Simulation summary

Task: estimate the PBEsol result for Si substituting for Ge in Cu2ZnGeTe4 (I-42m) (1 in 4).
Answer: calculated E<sub>LUMO</sub> − E<sub>HOMO</sub> 0.000 eV

Task: estimate the LDA result for a slab cut parallel to the (10-10) plane of Hf<sub>2</sub>ZnC (about 8 Å thick (on the ordered crystal's own axes), with In for the outermost Zn).
Answer: electronic density of states near the Fermi level (within about 0.2 eV) 0.643 states/eV per atom